Simulation summary

Formula  Space group  System  Theory  Remark  Result
CoSi2  Fm-3m  randomly placed F atoms on Co sites, 12.1 per 100 lattice sites, or 36% of the Co sites  DFT (PBEsol)  the lattice partly rebuilt itself on relaxing; a cell changed shape, which a film might not allow  rms displacement u<sub>rms</sub> of atoms from their lattice sites 0.57 Å; largest principal strain against the equal-volume perfect lattice in any cell, good to 2 points 3.4 %
tetragonal Al3 Zr1  I4/mmm  randomly located fluorine interstitial defects (F_i), tetragonal D0_23, ratio of defects to lattice sites 5.8:100  DFT (PBEsol)  -  rms displacement u<sub>rms</sub> of atoms from their lattice sites 0.15 Å; largest principal strain against the equal-volume perfect lattice in any cell, good to 2 points 0.4 %; average number of aluminum atoms coordinating an interstitial 2.1; average number of zirconium atoms coordinating an interstitial 0.9
cubic Al  Fm-3m  random substitution of aluminum by rhenium, 2.9 for every 100 atomic sites of the perfect crystal  DFT (PBEsol)  -  rms displacement u<sub>rms</sub> of atoms from their lattice sites 0.07 Å; largest principal strain against the equal-volume perfect lattice in any cell, good to 2 points 0.5 %
tetragonal Al2 Cu1  I4/mcm  random substitution of aluminum by germanium, defect-to-lattice-site ratio 11.9:100, corresponding to 18% of the aluminum positions  DFT (PBEsol)  -  rms displacement u<sub>rms</sub> of atoms from their lattice sites 0.05 Å; largest principal strain against the equal-volume perfect lattice in any cell, good to 2 points 1.2 %
NiAl  Pm-3m  randomly placed Ta atoms on Al sites, 11.8 per 100 lattice sites, or 24% of the Al sites, begun with parallel moments  DFT (PBEsol)  -  rms displacement u<sub>rms</sub> of atoms from their lattice sites 0.12 Å; largest principal strain against the equal-volume perfect lattice in any cell, good to 2 points 1.5 %
W  Im-3m  randomly placed Zr atoms on W sites, 3.0 per 100 lattice sites  DFT (PBEsol)  -  rms displacement u<sub>rms</sub> of atoms from their lattice sites 0.02 Å; largest principal strain against the equal-volume perfect lattice in any cell, good to 2 points 0.1 %
Rh  Fm-3m  randomly placed Pt atoms on Rh sites, 25.0 per 100 lattice sites  DFT (PBEsol)  -  rms displacement u<sub>rms</sub> of atoms from their lattice sites 0.03 Å; largest principal strain against the equal-volume perfect lattice in any cell, good to 2 points 0.1 %
orthorhombic Co2 Si1  Pnma  random substitution of silicon by cobalt, starting from ferromagnetic order, with defects on 19% of silicon positions, or 6.2 out of 100 sites in the crystal  DFT (PBEsol)  -  rms displacement u<sub>rms</sub> of atoms from their lattice sites 0.05 Å; largest principal strain against the equal-volume perfect lattice in any cell, good to 2 points 0.5 %
cubic Al1 Os1  Pm-3m  random substitution of aluminum by osmium, starting from ferromagnetic order, with defects on 12% of aluminum positions, or 6.1 out of 100 sites in the crystal  DFT (PBEsol)  relaxed without spin  rms displacement u<sub>rms</sub> of atoms from their lattice sites 0.08 Å; largest principal strain against the equal-volume perfect lattice in any cell, good to 2 points 0.6 %
hexagonal Al1 Ti3  P6<sub>3</sub>/mmc  randomly distributed Al vacancies, defect-to-lattice-site ratio 6.2:100, corresponding to 25% of the aluminum positions  DFT (PBEsol)  the lattice partly rebuilt itself on relaxing; a cell changed shape, which a film might not allow; not fully relaxed  rms displacement u<sub>rms</sub> of atoms from their lattice sites 0.54 Å; largest principal strain against the equal-volume perfect lattice in any cell, good to 2 points 9.5 %
cubic Al2 La1  Fd-3m  atomic site-swapping disorder, LRO parameter 0.76, ordered = 1, random = 0  DFT (PBEsol)  from only two cells; the lattice partly rebuilt itself on relaxing  rms displacement u<sub>rms</sub> of atoms from their lattice sites 0.44 Å; largest principal strain against the equal-volume perfect lattice in any cell, good to 2 points 1.4 %
cubic Mo  Im-3m  random substitution of molybdenum by copper, 3.0 for every 100 atomic sites of the perfect crystal  DFT (PBEsol)  -  rms displacement u<sub>rms</sub> of atoms from their lattice sites 0.03 Å; largest principal strain against the equal-volume perfect lattice in any cell, good to 2 points 0.1 %